Calculated properties

Zr₃TiNb₂Ge₄ (space group Amm2), under +4.5% shear between [001] and [010] by DFT-HSE06 -> calculated band gap Eg 0.00 eV
NpSe₂ (space group P4/nmm) by HISS -> calculated band gap Eg 0.00 eV